DFT results

| crystal | space group | functional | resistivity times mean free path along worst axis [×10⁻¹⁶ Ω m²] |
|---|---|---|---|
| orthorhombic Al$_2$PdPt$_2$ZnZr$_3$ | Amm2, orthorhombic | DFT (r2SCAN) | 78.0 |